Simulation summary

According to r2SCAN meta-GGA, SnO2 (Pnma) has a volumetric mass density of 6.34 g/cm³, an energy relative to competing phases of 100 meV atom⁻¹ and a cohesive energy Ec of 4.75 eV per atom. In the lab, SnO2 (rutile, P42/mnm) shows a cohesive energy of 330 kcal/mol. In the lab, SnO2 (tetragonal, P42/mnm) shows a density of 6.9 g/cm³. At the r2SCAN+rVV10 level, GdAg₁₂Cd₁₂Ga₁₁Te₃₆ (Cm) shows a volumetric mass density of 5.91 g/cm³, an energy relative to competing phases of 36 meV atom⁻¹ and a cohesive energy Ec of 2.90 eV per atom. According to r2SCAN meta-GGA, W₅As (P4/nmm) has a volumetric mass density of 16.47 g/cm³, an energy relative to competing phases of 79 meV atom⁻¹, a cohesive energy Ec of 7.08 eV per atom and an electronic density of states at the Fermi level N(EF) of 0.41 per eV per atom. According to r2SCAN meta-GGA, Mg₆Hg₂Ti₄O₇ (P-3m1) has a volumetric mass density of 6.28 g/cm³, an energy relative to competing phases of 52 meV atom⁻¹, a cohesive energy Ec of 4.79 eV per atom and an electronic density of states at the Fermi level N(EF) of 0.13 per eV per atom.